{"formula": "amorphous form of InGaZnO4", "case": "In atom (bonded to 5 O; to 6 O without the defect; 2.10 Å from the defect) at an O vacancy (charge +2; the missing O was bonded to 3 In and 1 Zn; nearest metals In at 2.1 Å, Zn at 2.2 Å, In at 2.4 Å, In at 2.9 Å and Ga at 3.0 Å)", "xc": "DFT (r2SCAN)", "remark": "such values missed their lab check, which had only other elements; a learned potential made the glass", "quadrupole coupling constant C_Q of ¹¹⁵In [MHz]": 129, "EFG asymmetry parameter η": 0.22}